Computed values

## lithium magnesium manganese oxide (LiMg₂Mn₃O₈) [R3m]
MACE-MPA-0 (machine-learned potential) results
volume per atom: 10.6 A^3/atom

## Li₆AgZn intermetallic [R3̄m], neutral lithium on the silver site, 32 atoms per supercell, pure elements as reference
DFT (PBEsol) results
defect formation enthalpy ΔHf: 0.60 eV

## ilmenite NiTiO₃(0001) surface, 4.6 Å thick layer
MACE-MPA-0 (machine-learned potential) results
surface energy σ: 1.91 J/m2

## ordered Hg₀.₅Zn₀.₅S₀.₅Se₀.₅(112̄0) surface [P3m1], 6.0 Å thick layer
DFT (PBEsol) results
ionization potential: 5.79 eV

## AgMg3 [P63/mmc]
DFT (PBEsol) results
volume per atom: 19.5 A^3/atom

## B2 CoAl(110) surface, 14.1 Å thick layer
DFT (PBE) results
computed energy gap: 0.00 eV
lab value: bulk CoAl (Pm-3m): band gap 0 eV (metallic, no gap)

## LiPd intermetallic, (112̄0)-oriented film, about 10 Å thick, with silver in place of the outermost lithium
DFT (PBEsol) results
mean nearest-neighbor separation: 2.551 Å
thickness between the outermost atoms: 8.638 Å
separation between a replacement atom and the closest atom in the rest of the thin film: 2.657 Å

## Si7P [R-3m], far pair
DFT (PBEsol) results
E_int of the pair (< 0 for attraction): 0.045 eV

## Nb5CN4 [I4/m]
DFT (PBE) results
remark: without LO-TO splitting
top zone-centre optical mode: 651 1/cm

## BeTa₂ intermetallic [I4/mcm], (101) face, 7.5 Å thick layer
DFT (PBEsol) results
mean nearest-neighbor separation: 2.444 Å
extent of the slab's atomic coordinates along the surface normal: 6.032 Å
shortest interatomic distance: 2.348 Å

## ordered Mg₀.₅Zn₀.₅O(112̄0) surface [R3̄m], 4.5 Å thick layer
DFT (PBEsol) results
mean nearest-neighbor separation: 2.010 Å
extent of the slab's atomic coordinates along the surface normal: 2.927 Å
shortest interatomic distance: 1.996 Å

## AgIr intermetallic [P4/mmm]
DFT (PBEsol) results
(ρλ)_ab: 4.073 10⁻¹⁶ Ω m²
c-axis resistivity–mean free path product: 7.891 10⁻¹⁶ Ω m²

## ordered InSe₀.₇₅S₀.₂₅ [Pm], free-standing 2D crystal, 1 layer thick
PBEsol+D3(BJ) results
average electron effective mass: 0.19 m0

## Zr3SiC4 [P63mc]
DFT (PBE) results
volume per atom: 14.3 A^3/atom

## titanium niobium silicide (TiNbSi₄) [F222]
DFT (PBEsol) results
volume per atom: 14.1 A^3/atom

## ordered Ga₀.₅Al₀.₅N(112̄0) surface [R3m], 7.8 Å thick layer
hybrid DFT (HSE06) results
computed energy gap: 3.14 eV